{"compound": "YRe2SiC", "space_group": "Cmcm", "method": "GGA-PBE", "longest distance from Y to its first shell of neighbours [Å]": 2.724}